* amorphous InGaZnO_x (In/Ga/Zn molar ratio 1/1/2), Ga atom (neighbours O at 1.82, 1.83 and 1.85 Å; H at 1.67 Å; nearest metal Zn at 2.97 Å; 1.67 Å from the defect) at an O vacancy holding one H (charge -1; as H on metal; the missing O was bonded to 1 Ga and 2 Zn; nearest metals Ga at 1.8 Å, Zn at 2.0 Å, Zn at 2.6 Å, Zn at 3.2 Å and Zn at 3.7 Å): HSE06 on r2SCAN geometries (remark: such values missed their lab check; a learned potential made the glass; it may ionize in a larger cell; metals trap two of the electrons, and in HSE06 such forms are almost never as stable as charge +1; includes a lasting rearrangement of the glass; the sign means little, as η is near 1) ⁷¹Ga quadrupole coupling constant (C_Q) -12.3 MHz, quadrupole asymmetry parameter η 0.94
* cyclo[C(CHCH)CHCHCHCH]_ad + O_ad → cyclo[C(CCH)CHCHCHCH]_ad + OH_ad on the (110) surface of Mo: optB88-vdW//rev-vdW-DF2 (remark: the same calculation in rev-vdW-DF2 missed its lab check) activation barrier from reactants adsorbed at infinite separation 1.85 eV
* clean Si(001)-2x1, As top layer, reaction Al (adatom) + As (top layer) → Al (top layer) + As (adatom) (an adatom's exchange into the top layer), A = 2.36 nm² per surface cell: transition-state theory on r2SCAN+rVV10 (remark: not checked against measurements; a lower path may exist) log k (base 10, s⁻¹), 400 °C 1.4, log k (base 10, s⁻¹), 600 °C 3.9, log k (base 10, s⁻¹), 800 °C 5.5, log k (base 10, s⁻¹), 1000 °C 6.5
* monoclinic HfO$_2$, Te incorporated on the O sublattice (Te$_{\mathrm{O}}$), O site in a shell of 3 Hf, mean radius 2.08 Å, charge states +1 and 0 with net moments of 1 μB and 0 μB respectively: r2SCAN (remark: it has rearranged away from the named sites; one charge is never the lowest (negative U); such values missed their lab check) full width at half maximum of the emission band at 0 K for electron capture at charge +1 0.48 eV
* Au/Au(100), single adatom: r2SCAN+rVV10 nearest-neighbor Au distance at the saddle point of the minimum-barrier hop 2.61 Å, saddle-point height over the outermost atom of the clean surface, lowest-energy hopping path 2.05 Å, Bader charge at the transition state of the lowest-barrier hop -0.10 e, adatom spin moment magnitude (Hirshfeld) at the lowest-barrier hopping saddle point 0.00 μB
* Si2ON2 (Cmc21), interstitial Ta: HSE06 (remark: a lower state may be missing; spin-orbit coupling matters here, and is left out; less sure for a partly filled d or f shell; a charge may not be stable; the carriers may be the host's own; the host's gap may be too narrow; this method missed its lab check) E(+4/+3) - E$_{VBM}$ 0.17 eV, E$_{CBM}$ - E(+4/+3) 6.42 eV
* gas-phase reaction Si(NMe2)3(OMe) → Si(NMe2)3 + OMe: r2SCAN-D4//PBE0-D3(BJ) (remark: not checked against measurements) bond dissociation enthalpy, ΔH_298 466.4 kJ mol⁻¹
* gaseous MoCp2Cl2, name: dichlorobis(cyclopentadienyl)molybdenum: PBE0-D3(BJ)//ωB97X-D3(BJ) (remark: not checked against measurements) vertical ionization energy 6.80 eV, adiabatic ionization energy 6.50 eV, EA_v 0.28 eV, adiabatic electron affinity (anion is a weakly bound complex of fragments) 1.58 eV, VDE (anion optimizes to a loose complex of fragments) 3.15 eV
* gaseous AlMeCl2, name: dichloro(methyl)aluminium: ωB97M-V//ωB97X-D3(BJ) Al 3p contribution to the orbital occupied by the extra electron at the optimized anion geometry 37 %, Al 3s contribution to the orbital occupied by the extra electron at the optimized anion geometry 29 %, Cl 3p contribution to the orbital occupied by the extra electron at the optimized anion geometry 13 %, C 2p contribution to the orbital occupied by the extra electron at the optimized anion geometry 5 %, portion of the geometry-optimised anion's extra-electron orbital falling outside the shells occupied in the free atoms 11 %, root-mean-square radius of the excess electron's orbital at the optimized anion geometry 2.1 Å
* additional molybdenum atom in the amorphous W$_2$N matrix, inserted into the largest voids, then relaxed, average over sites: PBEsol on r2SCAN geometries (remark: the same calculation in r2SCAN missed its lab check; a learned potential made the glass; the glass settled further at some sites; some hops end in hardly any well; single hops understate the barrier to diffusion) minimum migration energy for one hop 1.08 eV, solution energy at the easiest hop's saddle against bulk Mo 1.49 eV
* Al(CH$_3$)F$_2$(ads) on Rh(111): rev-vdW-DF2 (remark: some starts fell apart, so it may be short-lived) closest Al(ads)–Rh(surf) contact 2.57 Å, closest F(ads)–Rh(surf) contact 2.29 Å, Al–C bond distance in the adsorbate 1.96 Å, C–H bond distance in the adsorbate 1.10 Å, Al–F bond distance in the adsorbate 1.74 Å
* near-interfacial O_i defect in an a-SiO$_2$/a-InGaZnO$_4$ stack, on the a-InGaZnO$_4$ side, 1.1 Å from interface 2, bonds: 3 In at charge +2, 1 Ga and 2 Zn at charge -2: TASK (remark: one site in one model; the defect moves or rebonds away from this site; not converged with the cell's size; the same calculation in HSE06 missed its lab check) effective correlation energy U for defect charge q = +1 0.24 eV, effective correlation energy U for defect charge q = -1 -0.04 eV